DFT results

Within r²SCAN+rVV10, TaTc (Pm$\bar{3}$m) is found to have a net magnetic moment μ of 0.00 Bohr magnetons per atom.
Fe$_{5}$Co$_{4}$Sn (R$\bar{3}$m) was studied in r2SCAN, where its site magnetic moment (max.) equals 3.12 Bohr magnetons, its saturation magnetic polarisation J$_{s}$ equals 2.06 T, its absolute value of the spin polarization at E$_{F}$ equals 57 % and its E(lowest non-FM order) − E(FM) equals 19 meV per magnetic atom.